Computed values

Sr4CaO5 (I4/m) by rigid-ion Morse (force field) -> bulk elastic modulus 82 GPa
Ba₄SSe₃ (R-3m) by HSE06 -> average electron effective mass 0.42 mₑ
HfTiTa₂Si₄ (hafnium titanium tantalum silicide) (Pmmm) by r²SCAN -> volume per atom 16 Å^3/atom
intermetallic WFe₂Ni (P4/mmm), biaxial ε∥ = +1.6%, (001) plane by r²SCAN -> volume per atom 12 Å^3/atom
BaLaAl₂O₆ (barium lanthanum aluminum oxide) (P4/mmm) by r²SCAN -> density 6.212 g/cm3, mean nearest-neighbor separation 2.071 Å, a 3.858 Å, unit-cell parameter c 7.652 Å, avg. NN distance at the Al site (6 neighbors) 1.926 Å
Pt₃C (platinum carbide) (P6₃22) by PET-OMat-S (machine-learned potential) -> elastic modulus C44 60.13 GPa, Poisson's ratio (Voigt–Reuss–Hill average) 0.424, polycrystalline longitudinal sound velocity 3.956 km/s, polycrystalline shear wave velocity 1.440 km/s, θD from elastic constants 203.6 K
intermetallic IrCu₅ (R32), biaxial ε∥ = -1.5%, (10-10) plane by HSE12s -> volume per atom 12 Å^3/atom
intermetallic MgZnSnAl₂ (I4mm) by PET-OMAD-S (machine-learned potential) -> bulk elastic modulus 55 GPa
intermetallic FeIr₂Co (Pmmn), biaxial ε∥ = +2%, (001) plane by MS-B86bl -> theoretical band gap 0.0 eV
intermetallic Fe₄PtAl₅ (P4/mmm) by WC -> theoretical band gap 0.0 eV
Fe6PtPdNi2 (P4mm), -3% biaxial strain in the (001) plane by HISS -> magnetization M 2.1 Bohr magnetons per atom
TbPtC2 (Amm2) by r²SCAN -> electronic DOS in a window of about ±0.2 eV centered on the Fermi energy 0.797 states/eV per atom, mean carrier speed at the Fermi energy 1.533 10⁵ m/s, spin polarization near EF -71.84 %, maximum atom-resolved spin moment 5.855 μB
Ba4Zn6TlCdSn8 (I-42m) by r²SCAN -> electronic DOS in a window of about ±0.4 eV centered on the Fermi energy 0.270 states/eV per atom
Hf₂PdP (hafnium palladium phosphide) (Cmcm) by r2SCAN+D3(BJ) (remark: doubtful: it includes the strain energy of another functional's geometry) -> heat of formation -0.9 eV atom⁻¹
InGa₆Sb₇ (indium gallium antimonide) (R3m) by PET-OMat-S (machine-learned potential) -> heat of formation -0.1 eV atom⁻¹
Ca₂Ga₂O₅ (calcium gallium oxide) (Ima2), biaxial ε∥ = +2%, (001) plane by evGW0@r2SCAN -> theoretical band gap 4.0 eV
intermetallic Rh₆CuNiGa₈ (I4/mmm) by N12 -> electronic DOS in a window of about ±0.4 eV centered on the Fermi energy 0.382 states/eV per atom
Cd₂SeTe (P4/nmm), under uniaxial strain of +1.5% in the [100] direction by TM -> electronic DOS in a window of about ±0.2 eV centered on the Fermi energy 0.268 states/eV per atom
In₄AlN₂Sb₃ (Imm2) by PBEsol (remark: doubtful) -> heat of formation 0.1 eV atom⁻¹
Ba₂Cu₂PSbF₂ (P4mm) by SevenNet-l3i5 (machine-learned potential) -> bulk elastic modulus 58 GPa
SrCu₆F₈ (strontium copper fluoride) (R-3), biaxial ε∥ = +2.25%, (0001) plane by r²SCAN -> volume per atom 13 Å^3/atom
Mg₆TiO₈ (magnesium titanium oxide) (Fm-3m), under uniaxial strain of +2% in the [001] direction by PET-OMAD-S (machine-learned potential) (remark: without LO-TO splitting) -> ω_max(Γ) 639 cm^-1
Sc₃SbO₃ (C2/m) by SevenNet-l3i5 (machine-learned potential) -> heat of formation -2.7 eV atom⁻¹
MgYRh₂Ge₂ (magnesium yttrium rhodium germanide) (P-3m1) by PBEsol+DMFT -> max. long-lived d moment (PM state) 0.000 μB, largest instantaneous d-electron local moment 1.127 μB, mass enhancement m*/m 1.053
Ti₂TaV₃C₄ (titanium tantalum vanadium carbide) (P-3m1), under 4 GPa pressure by r²SCAN -> volume per atom 11 Å^3/atom
V₂ZrPd₄Ge₂Si₂ (Immm) by r²SCAN (remark: doubtful) -> heat of formation -0.6 eV atom⁻¹
BiOF (R-3m), +1.5% [1-100]/[0001] shear strain by HSE06+D3 -> mean nearest-neighbor separation 2.302 Å, d_min(F–first shell) 2.485 Å, maximum first-shell bond length around fluorine 3.006 Å
HfZrSnSe₆ (hafnium zirconium tin selenide) (R-3), R-3 chemical order, 0% hetero-pairs by HSE06+D3 -> volume per atom 26 Å^3/atom
InGaMgO4 (R3m), +1.6% biaxial strain in the (0001) plane by revTPSS -> average electron effective mass 0.23 mₑ
N-Nb₂O₅, biaxial ε∥ = +3%, (100) plane by HSE06 -> average electron effective mass 0.67 mₑ; vs observed: Nb2O5 (α): electron mass 4 m_e (oxygen-deficient, n-type, Seebeck effect)
Sc2GeTe (P-3m1) by MACE-MPA-0 (machine-learned potential) -> G_VRH 31.25 GPa, Young's modulus E in the Hill approximation 80.27 GPa, maximum phonon frequency at Γ (simulation cell) 219.6 cm^-1, total-energy difference E − E(ordered P63/mmc) 133.9 meV atom⁻¹, Poisson's ratio (Voigt–Reuss–Hill average) 0.284, polycrystalline longitudinal sound velocity 4.508 km/s
NaErO2 (I41/amd) by MACE-MPA-0 (machine-learned potential) -> G_VRH 61.59 GPa, Young's modulus E in the Hill approximation 152.9 GPa, elastic modulus C11 216.8 GPa, elastic modulus C12 90.52 GPa, elastic modulus C13 58.43 GPa, elastic modulus C33 107.3 GPa